DFT results

compound & case & method & remark & result \\
\hline
amorphous In-Ga-Zn-O (In:Ga:Zn = 1:3:6) & nearest metal to an H on metal at an O vacancy holding two H (charge 0) & r²SCAN & such values missed their lab check; a learned potential made the glass & average magnitude of C_Q(⁶⁷Zn) over 7 such Zn sites 30.0 MHz; ⁶⁷Zn NMR quadrupolar coupling magnitude abs(C_Q), lowest of 7 Zn sites 13.1 MHz; unsigned ⁶⁷Zn QCC (C_Q), max. over 7 Zn sites 44.8 MHz; 1σ spread in the magnitude of C_Q(⁶⁷Zn) across 7 Zn sites 11.0 MHz \\
In-Zn-O in the amorphous phase (In:Zn at. ratio 1:1) & metal with a share of the trapped electrons at interstitial H (charge -1; with two electrons trapped on metals) & r²SCAN & such values missed their lab check; a learned potential made the glass; most sites may ionize in a larger cell; most sites include a lasting rearrangement of the glass; most sites are probably less stable than at charge +1 & average magnitude of C_Q(⁶⁷Zn) over 13 such Zn sites 16.5 MHz; ⁶⁷Zn NMR quadrupolar coupling magnitude abs(C_Q), lowest of 13 Zn sites 8.4 MHz; unsigned ⁶⁷Zn QCC (C_Q), max. over 13 Zn sites 28.8 MHz; 1σ spread in the magnitude of C_Q(⁶⁷Zn) across 13 Zn sites 6.2 MHz \\
amorphous InGaZnO$_{4}$ with a low mass density of 4.75 g cm⁻³ & nearest metal to an H on metal at an O vacancy holding two H (charge 0) & HSE06 on r2SCAN geometries & such values missed their lab check; a learned potential made the glass; some sites include a lasting rearrangement of the glass & average magnitude of C_Q(⁶⁷Zn) over 6 such Zn sites 21.0 MHz; ⁶⁷Zn NMR quadrupolar coupling magnitude abs(C_Q), lowest of 6 Zn sites 8.8 MHz; unsigned ⁶⁷Zn QCC (C_Q), max. over 6 Zn sites 31.3 MHz; 1σ spread in the magnitude of C_Q(⁶⁷Zn) across 6 Zn sites 8.2 MHz; mean absolute ⁷¹Ga quadrupolar coupling constant C_Q over 8 sites where that atom is Ga 20.1 MHz; smallest absolute ⁷¹Ga NQCC (C_Q) across 8 sites where that atom is Ga 5.4 MHz \\
amorphous In-Zn oxide (In:Zn = 2:1) & nearest metal to an H on metal at an O vacancy holding one H (charge +1) & LAK on r2SCAN geometries & such values missed their lab check; a learned potential made the glass; some sites include a lasting rearrangement of the glass & average magnitude of C_Q(⁶⁷Zn) over 7 such Zn sites 25.1 MHz; ⁶⁷Zn NMR quadrupolar coupling magnitude abs(C_Q), lowest of 7 Zn sites 15.8 MHz; unsigned ⁶⁷Zn QCC (C_Q), max. over 7 Zn sites 35.6 MHz; 1σ spread in the magnitude of C_Q(⁶⁷Zn) across 7 Zn sites 7.6 MHz \\
Ga-Zn-O in the amorphous phase (Ga:Zn at. ratio 2:1) & metal with a share of the trapped electrons at an O vacancy holding one H (charge -1; with two electrons trapped on metals) & r²SCAN & such values missed their lab check; a learned potential made the glass; some sites may ionize in a larger cell; some sites include a lasting rearrangement of the glass & average magnitude of C_Q(⁶⁷Zn) over 11 such Zn sites 24.8 MHz; ⁶⁷Zn NMR quadrupolar coupling magnitude abs(C_Q), lowest of 11 Zn sites 12.4 MHz; unsigned ⁶⁷Zn QCC (C_Q), max. over 11 Zn sites 44.6 MHz; 1σ spread in the magnitude of C_Q(⁶⁷Zn) across 11 Zn sites 10.5 MHz; mean absolute ⁷¹Ga quadrupolar coupling constant C_Q over 40 sites where that atom is Ga 24.7 MHz; smallest absolute ⁷¹Ga NQCC (C_Q) across 40 sites where that atom is Ga 11.5 MHz \\